Q: What does HSE06 give for Sb substituting for Mo in WC-type MoN [P-6m2] (12.5% Sb)?
A: The D(E) averaged from about 0.4 eV below to about 0.4 eV above E<sub>F</sub> is 0.361 states/eV per atom.

Task: estimate the HSE06 result for a neutral Mo vacancy (site 1 of 3) in Mo4NiCuAl10 [Pmmm] (32-atom cell, from the pure elements) (remark: doubtful: it includes the strain energy of another functional's geometry).
Answer: defect formation enthalpy ΔH<sub>f</sub> 2.01 eV

Q: What does PET-OMAD-S (machine-learned potential) give for Mg1 Rh1 Y1 [P-62m]?
A: The single-crystal elastic constant C44 is 47.88 GPa, the ν<sub>H</sub> is 0.313, the polycrystalline P-wave velocity is 4.676 km/s, the polycrystalline shear wave velocity is 2.440 km/s and the Debye characteristic temperature from elastic data is 299.5 K.

Task: estimate the AM05+U result for a neutral H interstitial in MnB2SnO6 [R-3] (40-atom cell) (remark: doubtful).
Answer: computed maximum gap around the Fermi energy 1.450 eV

Task: estimate the r²SCAN result for Cu4Zn2Si2TeSe7 [P1] (close pair) (remark: doubtful: the reference from which the result counts may be unsound).
Answer: pair interaction energy (negative = attractive) 0.135 eV

Task: estimate the MACE-MPA-0 (machine-learned potential) result for As2 Nb3 P1 [Imm2].
Answer: heat of formation -0.76 eV/atom

Q: What does r²SCAN give for Ca3 Cu4 Sr1(11-20) [P3m1] (t<sub>film</sub> = 4.2 Å)?
A: The work function Φ is 2.97 eV.

Q: What does PBEsol give for an aluminum atom occupying a germanium lattice site in Fe1 Ga1 Ge1 [Fddd] (substituted fraction x = 1/12)?
A: The substitution energy is -0.34 eV.

Q: What does SevenNet-l3i5 (machine-learned potential) give for Bi2 Ni1 O12 Sr2 Te2 [R-3]?
A: The mean atomic volume is 13.3 Å³/atom.

Q: What does HSE06 give for an isolated sheet of Fe1 Nb1 S5 [P2<sub>1</sub>/m] (1-layer slab) (remark: doubtful: the cells may be in different spin or electronic states, so their differences needn't come from the stated change)?
A: The magnetic moment per atom is 0.20 Bohr magnetons per atom.

Task: estimate the r²SCAN result for a neutral germanium vacancy in Ge2 Mo3 Si1 Ti3 [P31m] (27-atom supercell, elemental reference states).
Answer: defect formation enthalpy ΔH<sub>f</sub> 3.13 eV

Q: What does HSE06 give for Sr2Ba3CdPb2Te8 [C2/m] (remark: doubtful: it includes the strain energy of another functional's geometry)?
A: The mixing energy relative to SrBa<sub>2</sub>PbTe<sub>4</sub> and SrCd<sub>2</sub>PbTe<sub>4</sub> in the P2/m structure is 38.24 meV per atom.

Q: What does WC give for Bi1 K1 S1 Se1(11-20) [R3m] (t<sub>film</sub> = 10.4 Å)?
A: The computed smallest valence-to-conduction band gap at the same k-point is 1.360 eV.

Task: estimate the vdW-DF-C09 result for a barium atom occupying a rubidium lattice site in Cl1 I1 Rb1 [P-1] (substituted fraction x = 1/10) (remark: doubtful).
Answer: computed maximum gap around the Fermi energy 0.803 eV

Task: estimate the MACE-MPA-0+D3(BJ) (machine-learned potential) result for Mo3WS8 [Imm2].
Answer: mean atomic volume 17.9 Å³/atom

Task: estimate the r²SCAN result for Ge3 Pt6 Si1(010) [Amm2] (t<sub>film</sub> = 5.2 Å).
Answer: surface energy σ 1.25 J/m^2

Task: estimate the HSE06 result for Ni2 Si1 Zr1(10-10) [P6<sub>3</sub>/mmc] (t<sub>film</sub> = 6.8 Å).
Answer: work function Φ 3.66 eV

Task: estimate the PBEsol result for Ag1 Au1 Zr6(100) [I4/mmm] (t<sub>film</sub> = 9.0 Å).
Answer: computed VBM–CBM gap 0.00 eV

Task: estimate the r²SCAN result for a neutral palladium vacancy in Al4 Ca2 Pd1 Pt3 [P-4m2] (supercell of 40 atoms).
Answer: D(E) averaged from about 0.4 eV below to about 0.4 eV above E<sub>F</sub> 0.423 states/eV per atom

Task: estimate the HSEsol result for Mg2 Sc1 Y3 [P4/mmm].
Answer: D(E) averaged from about 0.4 eV below to about 0.4 eV above E<sub>F</sub> 0.988 states/eV per atom

Task: estimate the HSE06 result for Nb1 Rh1 Ta1 Ti1(110) [P4mm] (t<sub>film</sub> = 9.0 Å).
Answer: work function Φ 4.25 eV

Q: What does r²SCAN give for C4 Si1 Ta2 Ti1(11-20) [P3m1] (t<sub>film</sub> = 6.5 Å)?
A: The average nearest-neighbor distance is 1.933 Å, the slab thickness d between the centres of the outermost atoms is 5.101 Å and the minimum interatomic distance is 1.794 Å.

Q: What does sX-LDA give for Ca1 F6 Ga1 Li1(11-20) [P312] (t<sub>film</sub> = 10.2 Å)?
A: The computed smallest valence-to-conduction band gap at the same k-point is 7.577 eV.

Task: estimate the AM05 result for Cd1 Mg2 S3 Se1 Zn1 [P4/mmm] (remark: doubtful: the cell and its end members may not have kept one structure).
Answer: mixing energy relative to Mg<sub>2</sub>Cd<sub>2</sub>S<sub>3</sub>Se and Mg<sub>2</sub>Zn<sub>2</sub>S<sub>3</sub>Se in the P4/mmm structure 20.55 meV per atom